1. bare Ru(0001) versus methylated amorphous SiO2 (a model of SiOCH), with 2.8 Si-CH3 and 1.4 OH per nm², initial uptake of bis(ethylcyclopentadienyl)ruthenium after the inhibitor 1,3-dimethylimidazol-2-ylidene (100 Pa; a full layer wherever it stays), precursor at 10 Pa: transition-state theory on r2SCAN+rVV10 (no better than guessing on published processes) (remark: this method missed its lab check on sticking probabilities; first steps on ideal surfaces, not a film's selectivity; one patch of a glass that a learned potential made; the limits are for a further step that takes 1 s or no time; the slab may have a lower form; this approach missed its lab check on selectivity; uptake on Ru(0001) is rough; uptake on SiOCH may be too high) lower limit of log10 of the uptake rate on Ru(0001) over that on SiOCH (150 °C) -9.8, upper limit of log10 of the uptake rate on Ru(0001) over that on SiOCH (150 °C) -5.8